Simulation summary

the gas-phase reaction SbH2Br → SbH + HBr was studied in ωB97M(2)//PBE0-D3(BJ) (remark: not checked against measurements; the products need a change of spin), where its ΔH‡ (298 K), one step equals 215.3 kJ/mol.
the gas-phase proton-transfer reaction ZrF₄ + CH₃OH → Zr(CH₃O)F₃ + HF was studied in PBE0-D3(BJ)//ωB97X-D3(BJ) (remark: the same calculation in ωB97M-V missed its lab check on activation energies; the saddle lies below the separated products), where its 298 K activation enthalpy for the singlet channel measured from the separated-reactant asymptote equals -6.1 kJ/mol.